Formula & Symmetry & Method & Result \\
\hline
Ga$_{4}$SnO$_{8}$ & C2/m & DFT-HSE06 & calculated band gap 4.04 eV \\
HfZr3Cu2 & P4mm & DFT-r2SCAN & Re(ε) at 633 nm -0.27; imaginary part of the dielectric constant at a wavelength of 633 nm 21 \\